First-principles data

At the r²SCAN0 level, the neutral Te_Bi defect (6-fold site) in Bi2Te2S in P-1 (30-atom cell) (remark: doubtful) shows a M_tot per cell of 0.000 μ_B and a highest spin moment of any atom of 0.000 μ_B.